Calculated properties

compound, symmetry, case, method, result, expt.
BiReO5, "P-1, no. 2", -, r2SCAN+rVV10, ρ_calc 6.98 g/cm³; energy relative to competing phases -27 meV per atom; cohesive energy 5.17 eV per atom, -
Y3NiSb3, "P4/nmm, no. 129", -, GGA-PBEsol, bulk elastic modulus 73 GPa, -
SbTeF7, "P1, no. 1", -, r2SCAN+rVV10, total magnetic moment per atom 0.00 Bohr magnetons per atom, -
FeAsO4, "I-4, no. 82", -, r2SCAN+U, calculated band gap Eg 3.36 eV, -
Sr3NTe, Pm-3m, -, GGA-PBEsol, E_f -0.97 eV per atom, -
GdSiBO5, P21/c, -, "r2SCAN+U ΔSCF, scaled to measurement", estimated lowest 4f→5d absorption energy of Ce³⁺ 3.67 eV, -
GaCrO3, "R-3, no. 148", -, HSE, calculated minimum direct band gap 5.14 eV; ρ_calc 5.84 g/cm³; energy relative to competing phases 24 meV per atom, -
Ba5Ti4O11(O2)2, "C2/m, no. 12", -, HSE, calculated band gap Eg 2.78 eV, -
CdBeSiTe4, "I-4, no. 82", interstitial hydrogen atom, "r2SCAN+rVV10, against HSE06's band edges", "position of the defect's donor level below E_CBM 0.97 eV; acceptor ionisation energy (EA − EV) 1.09 eV; deepest defect energy level (above the VBM or below the CBM, whichever is closer) 0.97 eV; formation energy of interstitial H⁺ with the Fermi level at the valence band maximum 0.74 eV", -
C3H10PO3N, "P21, no. 4", -, DD-RSH-CAM, calculated Eg^dir − Eg (DD-RSH-CAM) 0.07 eV, -
Mg2CdAs2, "P42/nmc, no. 137", non-spin-polarized, r²SCAN, E_f -0.59 eV per atom, -
Lu2SCl4, C2/c, -, r²SCAN, total magnetic moment per atom 0.00 Bohr magnetons per atom, -
Sr7PdSn8O24, P4mm, -, r2SCANh, volume 13.3 Å3/atom, -
TiFeCuSb, "F-43m, no. 216", (210) surface, r²SCAN, surface energy per unit area 1.01 J/m2, -
ZrGaAl2, "P4/mmm, no. 123", -, r²SCAN, total magnetic moment per atom 0.00 Bohr magnetons per atom, -
KBaPbF5, P3m1, -, r2SCAN+U, E_f -3.23 eV per atom, -
Ta48Ge15Se, P1, -, r²SCAN, volume 17.2 Å3/atom, -
LuAlO3, "Pnma, no. 62", -, r²SCAN, ρ_calc 8.37 g/cm³; energy relative to competing phases 8 meV per atom; cohesive energy 6.90 eV per atom, "density 8.34 g/cm³ (perovskite, single crystal)"
Na2SiO3, "Cmc21, no. 36", -, r²SCAN, ρ_calc 2.65 g/cm³; energy relative to competing phases -46 meV per atom; cohesive energy 5.11 eV per atom, density 2.614 g/cm³
HfCu, "P4/nmm, no. 129", -, GGA-PBEsol, ρ_calc 12.31 g/cm³; energy relative to competing phases 19 meV per atom; DOS at EF 0.55 per eV per atom, -
In2TeS4, "I4/m, no. 87", interstitial hydrogen atom, "r2SCAN+rVV10, against HSE06's band edges", "deepest defect energy level (above the VBM or below the CBM, whichever is closer) 0.90 eV; position of the defect's donor level below E_CBM 0.90 eV; acceptor ionisation energy (EA − EV) 1.49 eV; formation energy of interstitial H⁺ with the Fermi level at the valence band maximum -0.05 eV", -
Ba16Hf8S35, "P1, no. 1", -, r2SCAN+rVV10, E_f -2.13 eV per atom, -
PdAlO4, "I41md, no. 109", -, r²SCAN, volume 9.8 Å3/atom, -
Li26YAu27, Pm-3m, -, r²SCAN, volume 15.3 Å3/atom, -
MgAl4Sb5, I-4, -, r²SCAN, shear modulus 15 GPa; Young's modulus 40 GPa, -
LaCuGe3, "P2/m, no. 10", -, r²SCAN, volume 20.2 Å3/atom, -
Sc4RuCl6, "Pbam, no. 55", -, r2SCAN+rVV10, calculated minimum direct band gap 0.74 eV, -
Mn5Ge3, "P63/mcm, no. 193", -, r²SCAN, smallest unscreened plasma frequency for any polarisation direction 2.71 eV; ωp (maximum over directions) 3.44 eV; ωp (E ∥ a) 2.71 eV; plasma frequency along the b axis 2.71 eV; c-axis plasma frequency 3.44 eV; rms group velocity of electrons at the Fermi energy 3.32 10⁵ m/s, -
CuInTe2, "I-42d, no. 122", -, HSE, calculated band gap Eg 1.02 eV, "band gap 0.95 eV (chalcopyrite, 298 K)"
Ca3SbN, "Cmcm, no. 63", (111) surface, r²SCAN, vacuum work function 2.48 eV, -
BaPbTe2, "Fd-3m, no. 227", -, HSE, calculated band gap Eg 2.53 eV, -
YSi3, "R-3m, no. 166", -, r2SCAN+rVV10, ρ_calc 3.61 g/cm³; cohesive energy 5.06 eV per atom; DOS at EF 0.263 per eV per atom, -